DFT results

According to DFT (r2SCAN), V2C on Ge(001) has an interface energy of 1.62 J/m².
At the DFT (r2SCAN) level, Zr2Rh on 6H-SiC(0001) shows an interface energy of 0.89 J/m².
According to DFT (r2SCAN), the GdB2/c-BN (001) metal-semiconductor junction has an interface energy of 3.17 J/m².
At the DFT (r2SCAN) level, the YB12/4H-SiC (0001) metal-semiconductor junction shows an interface energy of 1.54 J/m².
According to DFT (r2SCAN), the AuGa/β-Ga2O3 (001) metal-semiconductor junction has an interface energy of 1.10 J/m².
At the DFT (r2SCAN) level, the NbB2/ZnO (10-10) metal-semiconductor junction shows an interface energy of 0.26 J/m².
According to DFT (r2SCAN), the Y3Si5/Si (001) metal-semiconductor junction, with interfacial Er has an interface energy of 0.59 J/m².
According to DFT (r2SCAN), the TiCu2Al/3C-SiC (001) metal-semiconductor junction has an interface energy of 1.68 J/m².
At the DFT (r2SCAN) level, VNi2Ga on AlGaSb2(001) shows an interface energy of 0.72 J/m².
At the DFT (r2SCAN) level, the Ti5Sn3/Ge (111) metal-semiconductor junction shows an interface energy of 0.28 J/m².
At the DFT (r2SCAN) level, TiSi2 on AlGaN2(000-1) shows an interface energy of 0.00 J/m².
At the DFT (r2SCAN) level, the GdSi/Si (110) metal-semiconductor junction, with interfacial H shows an interface energy of 0.76 J/m².